[DFT-r2SCAN] TaMoCN [P3m1]: N(E) within ~0.4 eV of EF = 0.301 states/eV per atom
[PET-OMAD-S (machine-learned potential)] Zr4PtZn [C2/m], (100) surface, 10.9 Å film: surface energy per unit area = 2.0 J m-2
[r2SCAN+D3(BJ)] Nb3SBr7 [P3m1], atomically thin sheet, number of layers: 1: energy of cleavage = 0.3 J m-2
[N12] Cu, substitutional Bi impurity, 1-in-27 replacement (remark: doubtful): N(E) within ~0.4 eV of EF = 0.306 states/eV per atom
[r2SCAN+rVV10] InAsO4 [Cmcm], Sn-on-In substitution, 1-in-8 replacement: computed largest eigenvalue gap in the neighborhood of the Fermi level = 2.061 eV, computed energy gap between occupied and unoccupied states = 0.000 eV
[DFT-HSE06] high-temperature BaSiO3, Cr-on-Si substitution, 1-in-8 replacement: computed largest eigenvalue gap in the neighborhood of the Fermi level = 3.889 eV, computed energy gap between occupied and unoccupied states = 3.889 eV, net spin magnetization integrated over the cell = 2 μ_B
[DFT-PBEsol] SnGe11 [Pm], neutral missing Ge atom (site 9 of 11), simulation box of 24 atoms: N(E) within ~0.4 eV of EF = 0.283 states/eV per atom
[DFT-r2SCAN] Sc5AsSe4 [Immm]: B0 = 88 GPa